First-principles data

## monoclinic Cu3Ag7 (space group C2/m)
EAM (force field) results
volume: 15.5 Å³ per atom